Computed values

* surface reaction HCOOH_ads → HCOO_ads + H_ads on Ru(0001) with 4.9 × 10¹⁴ cm⁻² of preadsorbed C$_2$H$_5$, 1.02 nm² cell: RPBE//rev-vdW-DF2 (remark: the layer has a lower arrangement that the search missed; the search may have missed a lower arrangement of the layer) activation energy of the reverse reaction from the separately adsorbed products 1.60 eV, difference in gas-referenced transition-state energy between the covered and clean surfaces (covered − clean) 0.65 eV
* amorphous In2O3, In atom (bonded to 6 O; 3.45 Å from the defect) at interstitial H (charge -1; as H on metal; nearest metals In at 1.7 Å, In at 3.1 Å, In at 3.1 Å, In at 3.2 Å and In at 3.5 Å): HSE06 on r2SCAN geometries (remark: such values missed their lab check, which had only other elements; a learned potential made the glass; usually not the lowest form at this charge; includes a lasting rearrangement of the glass; the sign means little, as η is near 1) ¹¹⁵In quadrupolar coupling constant C_Q 133 MHz
* initially clean Mo(100) with 10.1 N atoms added per nm², recoil ejection of Mo from the surface, kick along the outward normal to the Mo atom, which has 9 Mo-Mo and 4 Mo-N bonds to the surface and lies 0.25 Å below the highest atom, 0.79 nm² cell at 0 K: PBEsol on r2SCAN geometries (remark: the same calculation in r2SCAN missed its lab check on differences between elements' cohesive energies) E$_{removal}$ (neutral Mo to infinite separation, unrelaxed) 9.31 eV
* theta-alumina, vacancy–Hf complex (V$_{\mathrm{Al}}$–Hf$_{\mathrm{Al}}$), charge -1, spin 1/2, on the Al site with 4 O at a mean 1.77 Å and the Al site with 6 O at a mean 1.93 Å, about Cs symmetry, nucleus: Hf with 6 O at 1.98 to 2.17 Å, part of the defect, 6.58 Å from the atom with the most spin: PBEsol on HSE06 geometries (remark: the isotropic part lacks core polarization) isotropic component of the ¹⁷⁷Hf hyperfine tensor 0.03 MHz, ¹⁷⁷Hf anisotropic hyperfine parameter b (A∥ = a + 2b) 0.02 MHz